First-principles data

Q: What does transition-state theory on HSE06-D3(BJ)//r2SCAN+rVV10 give for MoOCl4 adsorbed on a full inhibitor layer of (dimethylamino)trimethylsilane (bound by SiMe3(NMe2) + H* → SiC3H9* + C2H7N; 2.8 per nm²) on non-crystalline SiO₂ with 4.1 surface OH groups per square nanometer (surface cell area 1.45 nm², p = 10 Pa) (remark: not checked against measurements; one patch of a glass that a learned potential made; the slab has a lower form; with estimated vibrations)?
A: The log10 θ_eq of the intact molecule at 400 °C, neglecting reactions is -8.8.

Q: What does transition-state theory on optB88-vdW//r2SCAN+rVV10 give for tetrakis(dimethylamido)hafnium adsorbed on a full inhibitor layer of hexanethiol (bound by HexSH → C6H13S* + ½ H2; 6.1 per nm²), less one molecule per cell, on pristine W(110) (surface cell area 1.48 nm², p = 10 Pa) (remark: not checked against measurements; the reference layer relaxed to a lower form; with estimated vibrations)?
A: The log10 θ_eq of the intact molecule at 250 °C, neglecting reactions is -6.2.

Task: estimate the transition-state theory on rev-vdW-DF2//r2SCAN+rVV10 result for (2,4-dimethylpentadienyl)(ethylcyclopentadienyl)ruthenium adsorbed on a full inhibitor layer of butylphosphonic acid (bound by BuPO3H2 → PC4H10O3* + ½ H2; 5.7 per nm²) on pristine Ru(0001) (surface cell area 1.57 nm², p = 10 Pa) (remark: not checked against measurements; the reference layer relaxed to a lower form; with estimated vibrations).
Answer: log10 θ_eq of the intact molecule at 250 °C, neglecting reactions -10.7

Task: estimate the transition-state theory on rev-vdW-DF2//r2SCAN+rVV10 result for tetraisopropoxohafnium adsorbed on a full inhibitor layer of acetic acid (bound by AcOH + NH2* → C2H3O2* + NH3; 4.3 per nm²), less one molecule per cell, on amorphous Si₃N₄ with 4.3×10¹⁴ cm⁻² NH₂ and 4.3×10¹⁴ cm⁻² NH (surface cell area 1.16 nm², p = 10 Pa) (remark: not checked against measurements; crowded by its periodic images; one patch of a glass that a learned potential made; the slab has a lower form; with estimated vibrations).
Answer: log10 θ_eq of the intact molecule at 250 °C, neglecting reactions -8.7